crystal; case; theory; remark; length of the Si atom's shortest bond, to Mo [Å]; Bader charge of the Si atom [e]
substitutional Si on the Mo site in the Mo(110)/amorphous Al2O3/Mo(110) stack with 6.2 extra O atoms per nm²; in the electrode's outer plane at interface 1, at a site bonded to 6 Mo + 3 O, 8.9×10¹³ per cm²; DFT-r2SCAN; one site in one model; 2.51; -0.35